| Compound | Symmetry | Method | Lowest zone-center optical phonon frequency (negative if imaginary) [cm-1] |
|---|---|---|---|
| ZrAuCu4 | F-43m | r²SCAN | 106.6 |
| TaRuAs | #216 | PET-OMat-S (machine-learned potential) | 163.4 |